gaseous P2H4 (name: diphosphane) was studied in ωB97M-V//ωB97X-D3(BJ) (remark: the ion is at best metastable), where its phosphorus 3p content of the orbital containing the added electron in the relaxed negative ion equals 92 %, its added-electron orbital character not attributable to occupied free-atom shells (geometry-optimized anion) equals 5 % and its excess-electron orbital RMS radius (optimised anion) equals 2.6 angstrom.
gaseous Ni(PF3)4 (name: tetrakis(trifluorophosphine)nickel) was studied in ωB97M-V//ωB97X-D3(BJ), where its phosphorus 3p content of the orbital containing the added electron in the relaxed negative ion equals 62 %, its fluorine 2p content of the orbital containing the added electron in the relaxed negative ion equals 22 %, its phosphorus 3s content of the orbital containing the added electron in the relaxed negative ion equals 6 %, its added-electron orbital character not attributable to occupied free-atom shells (geometry-optimized anion) equals 6 % and its excess-electron orbital RMS radius (optimised anion) equals 1.9 angstrom.
gaseous PMe2 (name: dimethylphosphorus) was studied in ωB97M-V//ωB97X-D3(BJ), where its phosphorus 3p content of the orbital containing the added electron in the relaxed negative ion equals 90 %, its hydrogen 1s content of the orbital containing the added electron in the relaxed negative ion equals 8 % and its excess-electron orbital RMS radius (optimised anion) equals 1.8 angstrom.
Within ωB97M-V//ωB97X-D3(BJ), gaseous P(SiH3)2 (name: bis(silyl)phosphorus) is found to have a phosphorus 3p content of the orbital containing the added electron in the relaxed negative ion of 83 %, a hydrogen 1s content of the orbital containing the added electron in the relaxed negative ion of 12 % and an excess-electron orbital RMS radius (optimised anion) of 1.8 angstrom.
gaseous PH(tBu) (name: (tert-butyl)hydridophosphorus) was studied in ωB97M-V//ωB97X-D3(BJ), where its phosphorus 3p content of the orbital containing the added electron in the relaxed negative ion equals 94 % and its excess-electron orbital RMS radius (optimised anion) equals 1.8 angstrom.
Within ωB97M-V//ωB97X-D3(BJ), gaseous PHCl2 (name: dichlorophosphine) is found to have a phosphorus 3p content of the orbital containing the added electron in the relaxed negative ion of 76 %, a chlorine 3p content of the orbital containing the added electron in the relaxed negative ion of 23 % and an excess-electron orbital RMS radius (optimised anion) of 1.8 angstrom.
Within ωB97M-V//ωB97X-D3(BJ), gaseous P(SiH3) (name: (silyl)phosphorus) is found to have a phosphorus 3p content of the orbital containing the added electron in the relaxed negative ion of 88 %, a hydrogen 1s content of the orbital containing the added electron in the relaxed negative ion of 8 % and an excess-electron orbital RMS radius (optimised anion) of 1.8 angstrom.
gaseous AuMe(PF3) (name: methyl(trifluorophosphine)gold) was studied in ωB97M-V//ωB97X-D3(BJ), where its phosphorus 3p content of the orbital containing the added electron in the relaxed negative ion equals 60 %, its fluorine 2p content of the orbital containing the added electron in the relaxed negative ion equals 22 %, its carbon 2p content of the orbital containing the added electron in the relaxed negative ion equals 5 %, its phosphorus 3s content of the orbital containing the added electron in the relaxed negative ion equals 5 % and its excess-electron orbital RMS radius (optimised anion) equals 1.9 angstrom.
gaseous Cu(acac)(PF3) (name: (acetylacetonato)(trifluorophosphine)copper) was studied in ωB97M-V//ωB97X-D3(BJ), where its phosphorus 3p content of the orbital containing the added electron in the relaxed negative ion equals 62 %, its fluorine 2p content of the orbital containing the added electron in the relaxed negative ion equals 21 %, its copper 3d content of the orbital containing the added electron in the relaxed negative ion equals 6 %, its added-electron orbital character not attributable to occupied free-atom shells (geometry-optimized anion) equals 5 % and its excess-electron orbital RMS radius (optimised anion) equals 1.7 angstrom.
Within ωB97M-V//ωB97X-D3(BJ), gaseous PBr (name: phosphorus monobromide) is found to have a phosphorus 3p content of the orbital containing the added electron in the relaxed negative ion of 91 %, a bromine 4p content of the orbital containing the added electron in the relaxed negative ion of 8 % and an excess-electron orbital RMS radius (optimised anion) of 1.8 angstrom.